TiSiCO6 (P2) by HSE06 (remark: doubtful: it includes the strain energy of another functional's geometry) => formation energy referenced to the C222 phases of TiSi2O6 and TiC2O6 -5.243 meV atom⁻¹